Simulation summary

At the PET-OMat-S (machine-learned potential) level, Ta6SnPb (space group #200) (remark: doubtful: the cell and its end members may not have kept one structure) shows an energy of mixing from Ta3Sn and Ta3Pb in the Pm-3n structure of -2.850 meV/atom.